{"compound": "orthorhombic YHfNi2Al4 (010) surface", "space_group": "Amm2", "system": "8.1 Å film", "method": "r2SCAN meta-GGA", "workfunction [eV]": 4.18}
{"compound": "tetragonal Cu2Ag4ZnO8", "space_group": "I4/mmm", "method": "GGA-PBEsol", "remark": "doubtful: the cell and its end members may not have kept one structure", "ΔH_mix relative to Cu6ZnO8 (Fm-3m) and Ag6ZnO8 (Fm-3m) [meV/atom]": 0.264}
{"compound": "tetragonal Ti5PtZn2 (100) surface", "space_group": "I4/mmm", "system": "3.8 Å film", "method": "GGA-PBEsol", "mean distance to the closest neighbouring atom [Å]": 2.608, "slab thickness between the outermost nuclei [Å]": 2.630, "minimum atomic pair distance r_min [Å]": 2.503}
{"compound": "Ba3OS2", "space_group": "P-3m1", "system": "neutral S vacancy, 24-atom cell", "method": "r2SCAN meta-GGA", "average outward displacement of the defect's nearest neighbors [Å]": 0.058, "displacement d_max of the most displaced host atom [Å]": 0.119}